TaN(100) (cubic, clean, distorted), surface Ta atom (bonded to 5 N, and to O of the adsorbate; 0.7 Å below the adsorbate-free surface's top heavy atom; one of 2 alike) beside intact adsorbed W(CO)6, adsorbate coverage of 0.65 per nm² / PBEsol ΔSCF on r2SCAN+rVV10 geometries (remark: its lab check passed, but had no case like this; the thin slab distorts; the surface is metastable, as it has a lower form; a lower magnetic state wasn't used; the slab is probably too thin, so it may be 0.4 eV off; its calibration, in a metal, may not carry over) / BE(Ta 4f7/2) relative to the Fermi edge with single-line experimental calibration 23.90 eV